MACE-MPA-0 (machine-learned potential) gives BaNiIn (space group P6₃/mmc) an elastic stiffness coefficient c11 of 46.92 GPa, an elastic stiffness coefficient c12 of 52.96 GPa, an elastic stiffness coefficient c13 of 14.17 GPa, an elastic stiffness coefficient c33 of 42.63 GPa and an elastic stiffness coefficient c44 of 14.06 GPa.
DFT (PBEsol) gives Ba3MgO4 (space group P63/mmc) (remark: doubtful: the cell is unstable against strain in DFT) an elastic stiffness coefficient c11 of 50.08 GPa, an elastic stiffness coefficient c12 of 147.3 GPa, an elastic stiffness coefficient c13 of 39.35 GPa, an elastic stiffness coefficient c33 of 186.7 GPa and an elastic stiffness coefficient c44 of 25.63 GPa.
MACE-MPA-0 (machine-learned potential) predicts that K₃Au₃P₂ (space group R-3m) (remark: doubtful: it relaxed to a cell whose proportions differ from the given one's by over 8%) has an elastic stiffness coefficient c11 of 14.03 GPa, an elastic stiffness coefficient c12 of 9.67 GPa, an elastic stiffness coefficient c13 of 14.47 GPa, an elastic stiffness coefficient c33 of 44.23 GPa and an elastic stiffness coefficient c44 of 1.02 GPa.
PET-OMat-S (machine-learned potential) predicts that Pt4SiP (space group R-3m) (remark: doubtful: the cell is unstable against strain in DFT) has an elastic stiffness coefficient c11 of 221.1 GPa, an elastic stiffness coefficient c12 of 192.6 GPa, an elastic stiffness coefficient c13 of 164.5 GPa, an elastic stiffness coefficient c33 of 253.1 GPa and an elastic stiffness coefficient c44 of -16.33 GPa.